Calculated properties

Task: estimate the HSE06 + SOC result for holes in PtGe2Te2Se2 (C2/m).
Answer: maximum power factor per unit relaxation time (PF/τ) at 300 K 13 ×10¹⁰ W/(m K² s), maximum power factor per unit relaxation time (PF/τ) at 600 K 29 ×10¹⁰ W/(m K² s) and maximum power factor per unit relaxation time (PF/τ) at 900 K 44 ×10¹⁰ W/(m K² s)

Q: What does HSE06 + SOC give for electrons in Hf1 Mg2 N4 Ti1 (#10)?
A: The Seebeck coefficient α for a doping density of 1e+18/cm³ at 900 K is -651 μV K⁻¹, the Seebeck coefficient α for a doping density of 1e+19/cm³ at 900 K is -453 μV K⁻¹, the Seebeck coefficient α for a doping density of 1e+20/cm³ at 900 K is -262 μV K⁻¹ and the Seebeck coefficient α for a doping density of 1e+21/cm³ at 900 K is -106 μV K⁻¹.